Simulation summary

Calculations on SnSiO4 (C222_1) with GGA-PBEsol yield an average electron effective mass of 0.54 m_e.
With GGA-PBE, we obtain for HfWO5 (Pmm2) (remark: doubtful: the gap is so narrow that the bands may be inverted) an average electron effective mass of 1.23 m_e.
With r²SCAN, we obtain for RuIn3 (P42/mnm) (-3% uniaxial strain along [001]) (remark: doubtful) an average electron effective mass of 0.72 m_e.
With GFN1-xTB (tight binding), we obtain for Zr3PtS8 (R-3m) (-3% biaxial strain in the (11-20) plane, other dimensions held) (remark: doubtful) an average electron effective mass of 0.74 m_e.
With r²SCAN, we obtain for Li2O (Fm-3m) (at 6 GPa) an average electron effective mass of 0.50 m_e.
With GGA-PBEsol, we obtain for In2Al2S3Se (Pm) (+0.75% biaxial strain in the (010) plane) (remark: doubtful) an average electron effective mass of 0.35 m_e.
With GGA-PBE, we obtain for Ba2Bi2O2Se3 (C2/m) (+1.5% uniaxial strain along [010], other dimensions held) an average electron effective mass of 0.33 m_e.
Calculations on Sc5In2GaN8 (Cm) (+0.75% uniaxial strain along [100]) with GGA-PBEsol yield an average electron effective mass of 0.42 m_e.
With GGA-PBEsol, we obtain for YSc2InN4 (I4/mmm) an average electron effective mass of 0.30 m_e.
Calculations on Zn8Se7Te (R3m) (+0.75% uniaxial strain along [0001]) with GGA-PBEsol yield an average electron effective mass of 0.08 m_e.
Calculations on RbCaHfNbO6 (F-43m) with LDA yield an average electron effective mass of 0.47 m_e.
Calculations on Cs2PbSnI6 (P4/m) with GGA-PBE yield an average electron effective mass of 0.13 m_e.
With PBE+D3, we obtain for MgZnSi2N4 (P2_1) an average electron effective mass of 0.36 m_e.
Calculations on BaSrZr2O6 (Amm2) (+2.4% biaxial strain in the (001) plane) with GGA-PBEsol (remark: doubtful) yield an average electron effective mass of 0.51 m_e.
Calculations on Cd4Bi6ICl (C2) with GLLB-SC yield an average electron effective mass of 0.26 m_e.
Calculations on K4P3Br3 (Cm) with GGA-PBE (remark: doubtful) yield an average electron effective mass of 1.41 m_e.